| crystal | space group | case | functional | remark | ordinary R<sub>H</sub> at 295 K (H ∥ a, low-field limit, negative if electron-like) [×10⁻¹⁰ m³/C] | ordinary R<sub>H</sub> (B ∥ b, B → 0, 295 K) [×10⁻¹⁰ m³/C] | weak-field ordinary Hall constant at 295 K for a c-axis field (positive if hole-like) [×10⁻¹⁰ m³/C] | direction-averaged ordinary low-field Hall coefficient R<sub>H</sub> at 295 K (negative for electrons) [×10⁻¹⁰ m³/C] |
|---|---|---|---|---|---|---|---|---|
| orthorhombic TiAs<sub>2</sub> | Pnnm | r2SCAN structure, axes c < a < b | r²SCAN + SOC + Boltzmann transport with a constant relaxation time | the same calculation in r2SCAN missed its lab check on Hall coefficients for a constant mean free path; so anisotropic that a polycrystal's value can lie far from the mean | -21.7 | -6.25 | -47.0 | -25.0 |